First-principles data

CsRbMg$_2$H$_6$ in Fm$\bar{3}$m by DFT-r2SCAN => net spin moment 0.00 μB/atom
RbBr3 in I4/mcm by DFT-r2SCAN => net spin moment 0.00 μB/atom
LiMgAlH$_6$ in P321 by DFT-r2SCAN => net spin moment 0.00 μB/atom
InTiTaO6 in P42 by DFT-r2SCAN => net spin moment 0.00 μB/atom
LaSn$_2$ in Cmmm by DFT-r2SCAN => net spin moment 0.00 μB/atom
cation-ordered orthorhombic ZnTiN$_2$ by DFT-r2SCAN => net spin moment 0.00 μB/atom
Ac$_2$SnTe$_4$Se$_3$ in Amm2 by r²SCAN+rVV10 => net spin moment 0.00 μB/atom
Sr$_4$SiI$_4$ in C2/m by r²SCAN+rVV10 => net spin moment 0.00 μB/atom
RaCaGe in P4/nmm by r²SCAN+rVV10 => net spin moment 0.00 μB/atom
RbOCN in Cm by r²SCAN+rVV10 => net spin moment 0.00 μB/atom
Ag$_3$O$_2$ in R$\bar{3}$m by DFT-r2SCAN (remark: the magnetic order is undecided) => net spin moment 0.13 μB/atom
LiCuF$_4$ in Cmmm by DFT-r2SCAN => net spin moment 0.00 μB/atom
LaMgSb$_2$ in P4/nmm by r²SCAN+rVV10 => net spin moment 0.10 μB/atom
MgB$_2$C$_2$ in I4/mcm by DFT-r2SCAN => net spin moment 0.00 μB/atom
ArHfCl$_3$ in P6$_3$/mmc by r²SCAN+rVV10 => net spin moment 0.00 μB/atom
CsGaSbBr$_7$ in Cm by r²SCAN+rVV10 => net spin moment 0.00 μB/atom
CuZrTaSe$_5$ in Cmc2$_1$ by r²SCAN+rVV10 => net spin moment 0.00 μB/atom
Ra$_2$ScSbO$_6$ in Fm$\bar{3}$m by DFT-r2SCAN => net spin moment 0.00 μB/atom
Na$_2$WO$_4$ in Pbcn by r²SCAN+rVV10 => net spin moment 0.00 μB/atom
PdP$_2$Br$_4$ in Immm by rev-vdW-DF2 => net spin moment 0.00 μB/atom
Li4MgP2 in R3m by DFT-r2SCAN => net spin moment 0.00 μB/atom
CuAu-type LiBi by DFT-r2SCAN => net spin moment 0.00 μB/atom
NaBiCr2O8 in I-4m2 by DFT-r2SCAN => net spin moment 0.00 μB/atom
Ba$_2$NiSi in Pbcm by DFT-r2SCAN (remark: the magnetic order is undecided) => net spin moment 0.00 μB/atom
LaYSe$_4$ in P4mm by optB86b-vdW => net spin moment 0.00 μB/atom
NaPd$_3$H$_4$ in P$\bar{4}$3m by DFT-r2SCAN => net spin moment 0.00 μB/atom
Y2MgCBr4 in P-3m1 by rev-vdW-DF2 => net spin moment 0.00 μB/atom
Y$_2$SiS in I4$_1$/amd by DFT-r2SCAN => net spin moment 0.00 μB/atom
CaBeSi in P6$_3$/mmc by DFT-r2SCAN => net spin moment 0.00 μB/atom
NbRhP in Pnma by DFT-r2SCAN => net spin moment 0.00 μB/atom
K$_2$HgTiO$_4$ in Amm2 by r²SCAN+rVV10 => net spin moment 0.00 μB/atom
KBr$_3$ in Pa$\bar{3}$ by r²SCAN+rVV10 => net spin moment 0.00 μB/atom